{"formula": "a-In–Ga–Zn–O with cation ratio In:Ga:Zn = 3:2:1", "case": "O atom (neighbours Zn at 2.09 Å (which has 4 O), In at 2.13 Å (6 O), In at 2.15 Å (5 O), In at 2.23 Å (6 O); 3.03 Å from the defect) at interstitial H (charge -1; as H on metal; nearest metals Zn at 1.7 Å, In at 2.0 Å, Ga at 3.0 Å, In at 3.3 Å and Zn at 3.4 Å)", "xc": "r²SCAN", "remark": "such values missed their lab check; a learned potential made the glass; usually not the lowest form at this charge; includes a lasting rearrangement of the glass", "¹⁷O NMR quadrupolar coupling parameter C_Q [MHz]": 1.59, "EFG asymmetry parameter η": 0.60}
{"formula": "copper", "sg": "#225", "case": "random substitution of copper by germanium, c = 12.0/100 per lattice site", "xc": "GGA-PBEsol", "atomic RMSD from ideal lattice sites [angstrom]": 0.07, "largest principal lattice strain in any cell vs. the perfect crystal at the same volume (±2 points) [%]": 0.4}
{"formula": "SiH2Cl2* → SiH2Cl* + Cl* over Si-terminated NiSi2(111) in the presence of 5.2 CH2CHCH2 per nm²", "case": "in-plane cell area 1.15 nm²", "xc": "r²SCAN+rVV10//rev-vdW-DF2", "remark": "the same calculation in rev-vdW-DF2 missed its lab check on clean surfaces' barriers; the layer has a lower arrangement that the search missed; the surface itself rearranges; the layer rearranges into a higher form than its reference, and a lower one may exist; the search may have missed a lower arrangement of the layer; the barrier may be too low, as DFT didn't follow the whole path", "transition-state energy relative to the gas-phase reactant [eV]": 1.20}
{"formula": "calcium difluoride", "sg": "#225", "case": "Zn at an interstitial site (Zn_i), at the energy minimum of the migration path", "xc": "HSE", "remark": "not checked against measurements", "triply degenerate eigenvalue of the elastic dipole tensor (q = 0, > 0 for dilatation of the crystal) [eV]": 12.4}
{"formula": "hydroxylated monoclinic HfO2(-111) surface bearing 2.3 terminal OH and 2.3 bridging OH per nm²", "case": "reaction O-H* + SiMeCl3 → O-SiMeCl2* + HCl (first ligand exchange), in-plane supercell area of 1.31 nm²", "xc": "r²SCAN+rVV10", "E_HOMO (slab, vs. vacuum, before reaction) [eV]": -7.02, "energy of the slab's lowest unoccupied state relative to the vacuum level before reaction [eV]": -2.18, "top of the slab's occupied states referenced to vacuum after the step once any gaseous product has left [eV]": -7.09, "vacuum-referenced LUMO level of the slab after the step and desorption of any gaseous product [eV]": -2.28}
{"formula": "amorphous In2O3", "case": "nearest metal to an H on metal at an O vacancy holding two H (charge +2)", "xc": "r²SCAN ΔSCF", "remark": "not checked against measurements; a learned potential made the glass", "1σ of the In 3d CLS (N = 7 sites with In as that atom) [eV]": 0.18}
{"formula": "an adlayer of cod on Ir(100)", "case": "1.86 nm² cell, cod: 1,5-cyclooctadiene", "xc": "RPBE//rev-vdW-DF2", "remark": "not checked against measurements; a forced packing, past saturation", "mean energy of adsorption per adsorbed species at 3.8 nm⁻² (more negative = stronger binding, zero = unbound) [eV]": 0.72, "mean energy of adsorption per adsorbed species at 4.3 nm⁻² (more negative = stronger binding, zero = unbound) [eV]": 1.66}
{"formula": "thermal ALD of Ti5Si3 on Si/Ti-terminated Ti5Si3(0001) from Ti(CH3)2Cp2, then SiH3N(CH3)2", "case": "doses: 10 Pa for 2 s then 100 Pa for 10 s, with 5 s purges", "xc": "a mean-field microkinetic model on RPBE//rev-vdW-DF2 (worse than guessing on published processes)", "remark": "this model missed its lab check; the model has no sink for the precursor's carbon, so any that stays limits growth; no growth of Ti5Si3; that may be false, as this functional puts deposition too far uphill", "net growth per cycle (GPC) of Si at 100 °C [atoms/nm²]": 0.00, "net growth per cycle (GPC) of Ti at 100 °C [atoms/nm²]": 0.00, "net growth per cycle (GPC) of Si at 300 °C [atoms/nm²]": 0.00, "net growth per cycle (GPC) of Ti at 300 °C [atoms/nm²]": 0.00}
{"formula": "As DB (neighbors: 2 Ga, 1 In) with H added, close to the interface between Al2O3 and In0.5Ga0.5As(110)", "case": "0.6 Å deep in In0.5Ga0.5As, from interface 1 at its top (110) face bordering Al2O3", "xc": "TASK", "remark": "one site in one model; one charge is only metastable; a lower structure may be missing; the carrier is trapped on other atoms nearby; the same calculation in HSE06 missed its lab check", "+1/0 trap level above the In0.5Ga0.5As valence band edge [eV]": -0.22}
{"formula": "O-vacancy defect near the interface of an amorphous Al2O3 film on amorphous SiO2", "case": "5.2 Å into the amorphous Al2O3 from interface 1, total charge +2, reaction: H in the O vacancy + H on a nearby anion → the vacancy + H2", "xc": "HSE", "remark": "one path at one site in one model; the vacancy has moved by the end; an end point may not be fully relaxed; may include a change elsewhere in the stack; not checked against measurements", "reverse barrier [eV]": 1.29, "energy change of the reaction (products minus reactants) [eV]": -0.79}
{"formula": "amorphous Ga-Zn oxide (Ga:Zn = 2:1)", "case": "O atom (neighbours Ga at 1.86 Å (which has 4 O), Ga at 1.90 Å (3 O), Ga at 1.92 Å (4 O); 2.38 Å from the defect) at an O vacancy holding one H (charge +1; as H on metal; the missing O was bonded to 2 Ga and 2 Zn; nearest metals Ga at 1.7 Å, Ga at 2.2 Å, Zn at 2.5 Å, Zn at 2.5 Å and Zn at 2.9 Å)", "xc": "r²SCAN", "remark": "not checked against measurements; a learned potential made the glass; without the cell's charged background, about 0.2 eV higher per unit of positive charge; with the core hole its sign may differ", "ΔEB(O 1s, initial state) with respect to the pristine-film O average [eV]": 0.41, "initial-state O 1s core-level shift (CLS) from the same atom's binding energy in the pristine structure [eV]": 0.79}
{"formula": "ScAl", "sg": "#221", "case": "vacancy-assisted Ag migration, substituting for Al, as a complex with a vacant Al site", "xc": "optB86b-vdW on r²SCAN geometries", "remark": "not checked against measurements; the whole cell distorts, so it may depend on the cell's size; an upper bound; activation energies built on it missed their lab check", "barrier to long-range 3D migration [eV]": 2.45, "highest transition-state energy among the impurity hops, referenced to the ground-state impurity–vacancy complex [eV]": 2.18}
{"formula": "Ti/ZrN(100) (single adatom, bare surface)", "xc": "rev-vdW-DF2", "remark": "the same calculation in r2SCAN+rVV10 missed its lab check on barriers; the program warned about an electronic state", "activation energy for adatom hopping along the easiest direction [eV]": 0.879}
{"formula": "H/NiAl(100) with Al termination, H present as an atomic layer", "case": "H coverage of 10.6 atoms/nm²", "xc": "rev-vdW-DF2", "remark": "this method missed its lab check on pure metals; the clean slab may be magnetic", "mean adsorption energy per H atom relative to gaseous ½ H2, negative if exothermic [eV]": -0.30}
{"formula": "InGaZnO4 (amorphous, bare surface)", "case": "reaction TiCl4 → TiCl3* + Cl* (dissociative adsorption), in-plane supercell area of 1.16 nm²", "xc": "r²SCAN+rVV10", "remark": "one patch of a glass that a learned potential made; so low a frequency is only rough", "lower bound on the imaginary barrier frequency ω‡ [1/cm]": 92}
{"formula": "4H-SiC", "sg": "P63mc", "case": "Mg on Si's site next to Ti on Si's site, 4H polytype, charge -1, spin 1/2, on the quasi-cubic site of Si and the quasi-cubic site of Si, about C1 symmetry, nucleus: Si with 4 C at 1.85 to 1.88 Å, 1.85 Å from the atom with the most spin", "xc": "HSE", "remark": "the isotropic part lacks core polarization", "²⁹Si principal hyperfine coupling constant (smallest in magnitude) [MHz]": 29.0, "²⁹Si principal hyperfine coupling constant (intermediate in magnitude) [MHz]": 30.1, "silicon-29 hyperfine interaction along the principal axis of strongest coupling [MHz]": 31.7}
{"formula": "zincblende SiGe", "sg": "#216", "case": "Pd incorporated on the Si sublattice (Pd_Si), an ordered alloy, charge -2, atom: Ge with 3 Si at 2.35 to 2.40 Å and 1 Pd at 2.39 Å, 2.4 Å from the defect", "xc": "r²SCAN ΔSCF", "remark": "such values missed their lab check; the ground state's spin is unsure; one k-point can split like atoms by about 0.3 eV", "Ge 2p XPS chemical shift relative to the defect-free host [eV]": -1.26, "initial-state component of the germanium 2p XPS chemical shift, referenced to the defect-free host [eV]": -1.15, "core-hole screening component of the germanium 2p XPS chemical shift vs. the defect-free crystal [eV]": -0.11}
{"formula": "hydroxylated hexagonal La2O3(0001), with 10.0 OH per nm²", "case": "N atom (in C7H12HfNO; bonded to 2 C and Hf, and to La of the surface) of the adsorbed product of the step O-Hf(C5H5)(NMe2)2* + H2O → O-Hf(C5H5)(NMe2)(OH)* + HNMe2 (earlier: HfCp(NMe2)3 binds at O-H and loses NMe2 as HNMe2), coverage 0.83 per nm²", "xc": "r²SCAN+rVV10", "remark": "one of several forms of this termination; the surface is metastable, as it has a lower form; the product may have lower forms", "N–C bond length [angstrom]": 1.45, "N–Hf bond length [angstrom]": 2.22, "N–La bond length to the surface [angstrom]": 2.81, "height relative to the topmost heavy atom of the surface before adsorption [angstrom]": 1.2}
{"formula": "clean Si(111) 2×2 surface with Si adatoms", "case": "reaction PH2C(CH3)3(g) → PHC(CH3)3* + H* (dissociative adsorption; PHC(CH3)3 goes to the Si rest atom and H to the Si adatom) at an adatom and the nearest rest atom (bare Si and bare Si), A = 1.54 nm² per surface cell", "xc": "r²SCAN+rVV10", "remark": "not checked against measurements", "E_rxn (product vs. separated reactants) [eV]": -2.09}
{"formula": "protolytic cleavage of a ligand from AlH(CH3)2 by (CH3)2NNH2 yielding Al(CH3N(CH3)NH)(CH3)2 and H2 in the gas phase", "xc": "PW6B95-D3(BJ)//ωB97X-D3(BJ)", "molar reaction enthalpy ΔrH at T = 298 K [kJ/mol]": -96.3}
{"formula": "short-circuited HfN(111)/Hf0.5Zr0.5O2(001)/HfN(111) capacitor with a polar Pca2_1 film and Hf-terminated electrodes", "case": "8-cation-layer ordered-alloy film, NaCl-type HfN coherently strained to it, single domain, atomically abrupt interfaces, cubic fluorite as the polarization reference", "xc": "RPBE on r²SCAN+rVV10 geometries", "remark": "not checked against measurements; the electrode is strained by up to 5.3%; the film became distorted at an interface", "through-thickness electric field in the film (positive along P, negative against it) [MV/cm]": -2.8}
{"formula": "wurtzite gallium mononitride", "sg": "#186", "case": "complex of In incorporated on the Ga sublattice and Fe incorporated on the Ga sublattice (In_Ga–Fe_Ga), charge +1, spin 2, about Cs symmetry, nucleus: Fe with 4 N at 1.89 to 1.94 Å, part of the defect and with the most spin", "xc": "DD-PBE0 on HSE06 geometries", "Voronoi spin population of the atom [electrons]": 3.651}
{"formula": "isolated Ru adatom on Co(0001) covered with 0.25 ML of I", "xc": "transition-state theory on RPBE", "remark": "not checked against measurements; the search for paths was incomplete; the added element's arrangement is assumed; the prefactor is assumed, and may be tenfold off", "adatom hop rate per path along the second-easiest diffusion direction at 25 °C [s⁻¹]": 760000, "adatom hop rate per path along the second-easiest diffusion direction at 100 °C [s⁻¹]": 1.6e+07, "adatom hop rate per path along the second-easiest diffusion direction at 250 °C [s⁻¹]": 5.4e+08, "adatom hop rate per path along the second-easiest diffusion direction at 400 °C [s⁻¹]": 3.8e+09}
{"formula": "zincblende indium monophosphide", "case": "complex of O incorporated on the P sublattice and N incorporated on the P sublattice (O_P–N_P), charge +1, Cs symmetry, atom: the defect's O, with 3 In as neighbours", "xc": "r²SCAN", "remark": "the structure may be metastable in r2SCAN", "on-site force constant along the stiffest axis (all other atoms fixed) [eV/Å²]": 8.52, "second-largest eigenvalue of the single-atom Hessian (all other atoms frozen) [eV/Å²]": 8.47, "minimum principal value of the onsite force-constant tensor Φii (all other atoms clamped) [eV/Å²]": 2.75}
{"formula": "vapor-phase oxidative addition (OA) step Pt(CH3)2(CO) + CH3OH → PtH(CH3O)(CH3)2(CO)", "xc": "r²SCAN-D4//ωB97X-D3(BJ)", "remark": "the same calculation in ωB97M-V missed its lab check on activation energies", "activation enthalpy ΔH‡ at 298 K for the singlet pathway from isolated reactants [kJ/mol]": 77.6}
{"formula": "Pca2_1 Hf0.5Zr0.5O2(111) ferroelectric capacitor with Rh(111) electrodes under short-circuit boundary conditions", "case": "6 cation planes thick, ordered alloy, fcc Rh strained to fit the film, abrupt single-domain model, polarization counted from cubic fluorite, polarized from bottom to top, with one O vacancy just above cation plane 4 from the bottom (by its place in the cubic fluorite), on a site that is threefold in the bulk, one per 45 Å², neutral cell", "xc": "r²SCAN+rVV10", "remark": "not checked against measurements; the defect may be spread over several sites", "number of electrons accepted from the defect by the atoms of the bottom electrode itself, from Bader charge analysis": 0.65, "electrons transferred from defect to top-electrode atoms (Bader)": 0.18}
{"formula": "oxidation in water of the germanium–hydrogen bond of Ge(GeH3)(OH)2-H, a cluster representing germanium, by H2O2", "case": "3 more waters included explicitly, 1 mol dm⁻³ etchant, oxidation proceeds stepwise", "xc": "LC-ωPBE-D3(BJ)/SMD//B3LYP-D4", "remark": "this method missed its lab check; in ωB97M-V/SMD it lies below a neighboring minimum, so is no barrier from that side", "ΔG(separated reactants → TS1) for Ge-O formation with 2 H transfers at 25 °C [kJ/mol]": 88.8}
{"formula": "O vacancy near the Al2O3/As-terminated GaAs(001) interface", "case": "4.7 Å into amorphous Al2O3 from interface 1, the upper As-terminated GaAs(001) face against Al2O3, site bonded to 2 Al", "xc": "HSE", "remark": "one site in one model; this method missed its lab check", "isotropic hyperfine coupling constant A_iso of the 27Al nucleus with the most spin density, charge state +1 [MHz]": 1444.2}
{"formula": "indium mononitride", "sg": "#186", "case": "wurtzite, uniaxial tension along [0001], all other stress components relaxed", "xc": "GGA-PBEsol", "remark": "not checked against measurements", "engineering strain at the peak of the tensile stress–strain curve [%]": 16.5}
{"formula": "a-In–Ga–Zn–O with cation ratio In:Ga:Zn = 1:2:1", "case": "O atom (neighbours Ga at 1.88 Å (which has 4 O), In at 2.07 Å (4 O), Zn at 2.09 Å (4 O), Ga at 2.11 Å (5 O); 2.47 Å from the defect) at an O vacancy (charge +2; the missing O was bonded to 2 In, 1 Ga and 1 Zn; nearest metals Ga at 2.1 Å, In at 2.3 Å, Zn at 2.6 Å, In at 3.1 Å and Zn at 3.3 Å)", "xc": "LAK on r²SCAN geometries", "remark": "such values missed their lab check; a learned potential made the glass", "¹⁷O NMR quadrupolar coupling parameter C_Q [MHz]": 3.22, "EFG asymmetry parameter η": 0.43}
{"formula": "a free-standing (100) film of 6 cation layers cut from β (C2/m) Ga2O3", "case": "indexed on a 12.2 × 3.0 × 5.8 Å cell, 2×1 cell, bare, doped with 1 Sc for Ga per 35 Å² cell, dopants in the second cation layer", "xc": "r²SCAN on r²SCAN+rVV10 geometries", "remark": "not checked against measurements", "solution energy (taking up bixbyite Sc2O3 and giving off β-Ga2O3) [eV per Sc]": 0.250, "change in vacuum-level offset upon doping (face nearer the dopants minus far face) [eV]": -0.17}
{"formula": "a-In–Ga–Zn–O with cation ratio In:Ga:Zn = 1:3:6", "case": "Zn atom (bonded to 5 O at 1.90 to 2.32 Å), pristine structure from quench run 7", "xc": "LAK on r²SCAN geometries", "remark": "such values missed their lab check; a learned potential made the glass; the sign means little, as η is near 1", "⁶⁷Zn C_Q [MHz]": -13.8}